rev-vdW-DF2 run on bond scission of adsorbed CH₃CHCH that gives CH₃CCH* and H* on ruthenium (0001) (remark: this method missed its lab check) finished: activation energy from the adsorbed reactant = 0.39 eV
optB88-vdW//rev-vdW-DF2 run on bond scission of adsorbed BHBr₂ that gives BHBr* and Br* on molybdenum (110) (remark: the same calculation in rev-vdW-DF2 missed its lab check; the saddle is mainly another motion than the bond's breaking) finished: activation energy from the adsorbed reactant = 0.02 eV, apparent activation energy relative to the gas-phase reactant = -2.67 eV